Within r²SCAN, Na3La9O3(BO3)8 (P-62m) is found to have a bandgap (r2SCAN, SOC not included) of 4.54 eV.